Ni2O(O2) (space group R-3m) / r²SCAN+U / density: 5.88 g/cm³; vs experimental value: Ni2O(O2) (phase not stated): density = 4.83 g/cm³
GaSbTe (space group R-3m, No. 166) / r²SCAN+rVV10 / density: 5.49 g/cm³ / energy above competing phases: 31 meV/atom / cohesive energy: 3.02 eV/atom